DFT results

## AgCa2O6I [No. 146]
DFT-LDA results
orientationally averaged electronic relative permittivity εr,∞: 3.949
long-wavelength refractive index n∞ averaged over polarisation directions: 1.987

## Co2LaB2 [No. 139], P = 3 GPa
r2SCAN meta-GGA results
c-axis resistivity–mean free path product: 11.53 10⁻¹⁶ Ω m²

## SnMn5 [No. 65]
DFT-LDA results
near-Fermi-level density of states (DOS, window half-width ≈ 0.2 eV): 1.036 states/eV per atom
spin polarization near the Fermi level: 1.03 %
largest local magnetic moment (spin contribution): 2.862 μB

## MgP2O6 [P-31m]
r2SCAN meta-GGA results
hole eff. mass (directional harmonic avg.): 2.636 m0